First-principles data

formula	symmetry	method	G_VRH [GPa]	VRH Young's modulus [GPa]	C11 [GPa]	C12 [GPa]	C13 [GPa]	C33 [GPa]
α-Ta2C	P-3m1	PET-MAD-S 1.6 (machine-learned potential)	123.7	317.9	430.0	138.8	156.3	461.5